an isolated pair of neutral As and Kr atoms, lowest electronic state found, relative to the separate atoms by scalar-relativistic CCSD(T) (remark: not checked against measurements) -> interaction energy (2 Å apart) 4.172 eV, interaction energy (2.2 Å apart) 2.647 eV, interaction energy (2.4 Å apart) 1.995 eV, interaction energy (2.6 Å apart) 1.151 eV, interaction energy (2.8 Å apart) 0.631 eV, interaction energy (3 Å apart) 0.335 eV